DFT results

monoclinic BaSr5SSe3Te2 [Cm], uniaxial strain ε = -1.6% along [100] by SevenNet-0 (machine-learned potential) => V/N 33.6 Å³/atom